Computed values

formula & space group & system & method & remark & result \\
\hline
AlEt3 adsorbed on fluorinated β-Ga2O3(010), with 2.9 terminal F and 8.7 bridging F per nm² & - & coverage 0.73 per nm², reacted: split into AlC2H5 (on F) and 2 × C2H5 (on Ga), 2 Al-C bonds opened & RPBE-D3//r2SCAN+rVV10 & not checked against measurements; counts from the monomer, though the vapour can be largely dimers; the surface is metastable, as it has a lower form; other products may be lower & reactive adsorption energy from the gas (negative if exothermic) -3.39 eV \\
TiSi2 & Cmcm & interstitial C next to a vacancy of Ti & RPBE & not checked against measurements; only metastable, as the same atoms are lower as a pair & formation energy relative to that of C's most stable site (extreme Ti-rich limit, where a native defect costs no energy) 2.59 eV; formation energy relative to that of C's most stable site (extreme Si-rich limit, where a native defect costs no energy) 0.08 eV; formation energy relative to that of C's most stable site (chemical potentials midway between their two extremes) 0.95 eV \\
the gas-phase abstraction NbCl5 + GeH3 → NbCl4 + GeH3Cl & - & - & CCSD(T)//ωB97X-D3(BJ) & the same calculation in ωB97M-V missed its lab check on transition metals' reaction enthalpies & reaction enthalpy at 298 K -127.6 kJ/mol \\
surface reaction MoOI$_{3}$_ads → MoI$_{3}$_ads + O_ads on tetragonal MoSi$_{2}$(110) terminated by both Mo and Si atoms & - & - & RPBE//rev-vdW-DF2 & this method puts whole depositions too far uphill & reaction energy (each species adsorbed separately) 0.23 eV \\
Si$_{2}$H$_{6}$* → 2 SiH$_{3}$* at the Ni/Si-terminated NiSi(111) surface covered beforehand by 8.6 CO per square nanometre & - & 1.16 nm² cell & harmonic transition-state theory on optB88-vdW//rev-vdW-DF2 & the same calculation in rev-vdW-DF2 missed its lab check on clean surfaces' barriers; the saddle has no imaginary mode on a rigid slab; the surface itself rearranges; the layer rearranges into a higher form than its reference, and a lower one may exist; DFT didn't follow the whole path & log10 of the reaction probability per collision from the gas (300 °C, if the layer doesn't block it) -21.0 \\
SiO$_{2}$(101) (α-cristobalite, 4.9 single silanols/nm²) & - & band of the Hf-O stretch of OH bonded to Hf (one mode per cell) at the reacting site before the step O-HfCl2(OH)* + H2O → O-HfCl(OH)2* + HCl (earlier: HfCl4 binds at O-H and loses Cl as HCl, then H2O replaces the grafted group's Cl with OH, releasing HCl), 1.6 nm² cell & DFT-PBEsol & - & mean length of the stretching bonds 2.006 Å \\
CH$_{3}$CH(CH$_{3}$)OH* decomposition to CH$_{3}$C(CH$_{3}$)OH* + H* over Rh(111) in the presence of coadsorbed ethylcyclopentadienyl (EtCp) at 1.9 nm⁻² & - & 1.57 nm² cell & rev-vdW-DF2 & this method missed its lab check on clean surfaces' barriers; it binds differently on the clean surface; the clean surface's cell may differ in width & energy of the transition state less that on the clean surface, both relative to the gas 0.15 eV \\
bixbyite In$_{2}$O$_{3}$ & Ia-3, cubic & Pb$_{In}$ center, C2-symmetric In site, charge +1, no free-carrier scattering, 1e20 defects/cm³ & r2SCAN + T-matrix and Boltzmann transport & this method missed its lab check on dopants that give free carriers & mean phonon-defect scattering rate from the mass change alone (0.5 THz) 0.010 ns⁻¹; mean phonon-defect scattering rate from the mass change alone (1 THz) 0.19 ns⁻¹; mean phonon-defect scattering rate from the mass change alone (1.5 THz) 1.2 ns⁻¹; mean phonon-defect scattering rate from the mass change alone (2 THz) 6.1 ns⁻¹; mean phonon-defect scattering rate from the mass change alone (3 THz) 34 ns⁻¹; mean phonon-defect scattering rate from the mass change alone (4 THz) 32 ns⁻¹ \\
amorphous In-Zn-O with In:Zn = 1:3 & - & In atom (bonded to 6 O at 2.09 to 2.47 Å), defect-free, quenched sample 7 & DFT (r2SCAN) & such values missed their lab check, which had only other elements; a learned potential made the glass; the sign means little, as η is near 1 & quadrupole coupling C_Q of ¹¹⁵In -203 MHz; field-gradient asymmetry η 0.95 \\
antipolar Pbca-HfO$_{2}$ with 3.12% of the host cations replaced by calcium and 6.25% by tantalum & - & stress-free, one quasi-random Hf29Ta2CaO64 cell & HSE06 on r2SCAN+rVV10 geometries & not checked against measurements & calculated band gap (counting any defect levels) 5.38 eV \\
fluorinated monoclinic HfO2(-111), with 18.3 F per nm², after adding 6.1 HF per nm² & - & one impact of a neutral 25 eV Ar atom, incident along the normal, on a line that passes 1.12 Å from H 2.2 Å below the top and 0.58 Å from O 2.9 Å below the top, slab at 0 K, depths below the host's highest atom, negative above it & r2SCAN molecular dynamics & one trajectory, not a mean & distance from the projectile to its nearest atom (at 307.7 fs) 3.51 Å \\
polar orthorhombic (Pca21) HfO$_{2}$ with Sc on 6.25% of the cation sites and compensating vacancies on 1.56% of the O sites & - & clamped to the polar phase's (001) plane at -2% biaxial strain, in its own lowest orientation, one quasi-random Hf30Sc2O63 cell & r2SCAN+rVV10 & - & volume per cation site 33.03 Å³; mean in-plane stress (positive if tensile) -1.2 GPa \\
glassy SiO_x at x = 1.75 (Si$_{40}$O$_{70}$ structural model) & - & reaction Si-O + HBr → Si-Br + H-O of one molecule with one Si-O bond, at one 1.63 Å bond picked as typical, with the attacked Si bonded to 3 O and 1 Si, and the leaving O to 2 Si at an angle of 147° to the bond & r2SCAN on r2SCAN+rVV10 geometries & the same calculation in r2SCAN+rVV10 missed its lab check on reaction energies; the glass is a bond-switching model; the attacked bond doesn't fully break & reaction energy (from the free gas and the empty glass, negative if favourable) 1.53 eV \\
(100) surface of β-ZrF$_{4}$ with one ZrF$_{4}$ unit added & - & reaction Zr* + 4 F* + en(g) → ZrF4(en)(g) (en = ethylenediamine) at the added Zr atom (originally bonded to 6 F), 1.54 nm² cell & rev-vdW-DF2//r2SCAN+rVV10 & not checked against measurements & overall reaction energy per atom removed -0.35 eV \\
ordered Hf$_{0.5}$Zr$_{0.5}$O$_{2}$ & P-1, triclinic & Mn$_{i}$ center, an ordered alloy & DFT (r2SCAN) & a lower state may be missing & unpaired electrons (charge +4) 3; unpaired electrons (charge +3) 4; unpaired electrons (charge +2) 3; unpaired electrons (charge 0) 3; unpaired electrons (charge -1) 2; unpaired electrons (charge -2) 1 \\
MoS$_{2}$ (2H, freestanding monolayer, 2% biaxial tension) with P in place of one S atom & - & - & rev-vdW-DF2 & - & most stable charge with Fermi level in mid gap -1 e \\